transition-state theory on r2SCAN-D4//PBE0-D3(BJ) with Lindemann falloff run on gas-phase reaction SiBr3N(CH3)2 → CH3NCH2 + SiHBr3 (remark: the same calculation in ωB97M-V missed its lab check on main-group rates) finished: base-10 logarithm of the reaction rate constant in s⁻¹ at 300 °C in N2 at 100 Pa = -13.5